{"compound": "Hf2O2SeS", "space_group": "P21", "method": "HSE06", "theoretical band-gap energy [eV]": 3.64}
{"compound": "Ta4AgSe2", "space_group": "I4/mmm", "method": "r²SCAN+rVV10", "volumetric mass density [g/cm^3]": 12.97, "energy above the lowest-energy combination of other phases [meV atom⁻¹]": 141, "cohesive energy of the solid [eV atom⁻¹]": 6.31, "D(EF) [per eV per atom]": 0.44}
{"compound": "FeB-type TiB", "method": "r2SCAN", "volumetric mass density [g/cm^3]": 4.60, "energy above the lowest-energy combination of other phases [meV atom⁻¹]": -19, "cohesive energy of the solid [eV atom⁻¹]": 6.33, "D(EF) [per eV per atom]": 0.45, "expt.": "density = 4.57 g/cm³, cohesive energy = 279 kcal/mol (298 K)"}
{"compound": "h-YFeO3", "space_group": "P63cm", "method": "r²SCAN+U", "remark": "the magnetic order is undecided", "net magnetization [Bohr magnetons per atom]": 0.00}